Simulation summary

Task: estimate the transition-state theory on rev-vdW-DF2//r²SCAN+rVV10 result for the reaction O-H* + HfCp2Me2 → O-Hf(C5H5)2Me* + CH4 (HfCp2Me2 = bis(cyclopentadienyl)dimethylhafnium) on β-Si3N4(0001) with 6.0 OH and 6.0 NH per nm² (1.50 nm² cell, gas at 10 Pa) (remark: this method missed its lab check on sticking probabilities; the slab has a lower form).
Answer: log10 of the net rate per site in s⁻¹, ignoring competing reactions (150 °C) 0.7, log10 of the net rate per site in s⁻¹, ignoring competing reactions (250 °C) 0.2, log10 of the net rate per site in s⁻¹, ignoring competing reactions (350 °C) -0.1 and log10 of the net rate per site in s⁻¹, ignoring competing reactions (450 °C) -0.3